DFT results

elementary step AlHI* → AlH* + I* at the Al/Ni-terminated (110) surface of NiAl by harmonic transition-state theory on r2SCAN+rVV10//rev-vdW-DF2 (remark: the same calculation in rev-vdW-DF2 missed its lab check on barriers) -> log10(k_1/s⁻¹), forward step, T = 200 °C 9.2, log10(k_1/s⁻¹), forward step, T = 300 °C 9.8, log10(k_1/s⁻¹), forward step, T = 400 °C 10.2, log10 of the backward rate constant in site⁻¹ s⁻¹ at 300 °C and unit coverages 9.7
splitting of surface-bound N2H4 into 2 surface-bound NH2 fragments on the (110) face of molybdenum already carrying 1.7 (CH3)3CN per square nanometer, surface cell area 1.75 nm² by harmonic transition-state theory on RPBE//rev-vdW-DF2 -> log10(k_1/s⁻¹), forward step, T = 200 °C 11.8, log10(k_1/s⁻¹), forward step, T = 300 °C 12.1, log10(k_1/s⁻¹), forward step, T = 400 °C 12.3, log10 of the backward rate constant in site⁻¹ s⁻¹ at 300 °C and unit coverages -12.5